formula  space group  system  theory  remark  formation energy [eV/atom]  experiment
hexagonal RuMnGe  P63/mmc, #194  -  SevenNet-l3i5 (machine-learned potential)  -  -0.2  -
monoclinic ZnAg2Ti2F14  C2/m, #12  -  mBEEF  doubtful: it includes the strain energy of another functional's geometry  -2.7  -
monoclinic C12H8AgN5Te3  C2, #5  -  rVV10  doubtful: the cell isn't fully relaxed  0.1  -
monoclinic C4H8N2Se4  C2/m, #12  -  PBEsol+D3  doubtful: it includes the strain energy of another functional's geometry  0.1  -
tetragonal AgAuMn  I4mm, #107  -  DFT (LDA)  doubtful: it includes the strain energy of another functional's geometry  0.2  -
rhombohedral CuAg3Cl8  R-3m, #166  -  PET-MAD-S 1.6 (machine-learned potential)  -  -0.5  -
tetragonal Ru2LaKO6  P4/mmm, #123  -  DFT-PBEsol  doubtful  -1.8  -
fluorite-type SiO2  -  -  RPA@r2SCAN  -  -1.8  SiO2 (alpha quartz, P3121): formation enthalpy -910.94 kJ/mol, or -3.1471 eV/atom
PbTa5C3Ge3  P3m1  -  WC  doubtful: it includes the strain energy of another functional's geometry  0.2  -
TiRh5  Cmmm  -  WC  doubtful: it includes the strain energy of another functional's geometry  -0.4  -
Ca2MnI6  R-3  -  SCAN  doubtful: it includes the strain energy of another functional's geometry  -1.6  -
tetragonal Hf2OBr5  I4/mmm, #139  -  WC  -  -1.8  -
trigonal Zn2MgSeTe2  P3m1, #156  -  DFT-HSE06  -  -0.8  -
tetragonal Cr2Nb3  P4/mmm, #123  -  SCAN  doubtful: it includes the strain energy of another functional's geometry  0.1  -
orthorhombic Au5Ir  Cmmm, #65  -  r2SCAN-L  doubtful: it includes the strain energy of another functional's geometry  0.3  -
monoclinic CoPd2ZrSi4  Pm, #6  -  DFT-PBEsol  -  -0.6  -
tetragonal AgAu5Sb  P4/mmm, #123  -  vdW-DF  -  0.1  -
orthorhombic ReWNb2S8  Amm2, #38  -  DFT-r2SCAN  doubtful: it includes the strain energy of another functional's geometry  -1.0  -
CFN  Pmmn  -  DFT (LDA)  doubtful: it relaxed to a cell whose proportions differ from the given one's by over 8%  -0.1  -
CrPt6Au  P4/mmm  spins ferromagnetic  mBEEF  doubtful: it includes the strain energy of another functional's geometry  -0.1  -
CdZn2STe2  C222  -  DFT-HSE06  -  -0.5  -
tetragonal Cu5Ag2  I4/mmm, #139  input symmetry Immm  DFT-r2SCAN  -  0.1  -
monoclinic TiMo2HfO8  P2/m, #10  -  DFT (LDA)  doubtful: it includes the strain energy of another functional's geometry  -2.9  -
rhombohedral ZnGeN2  R3m, #160  -  DFT-PBEsol  -  -0.1  -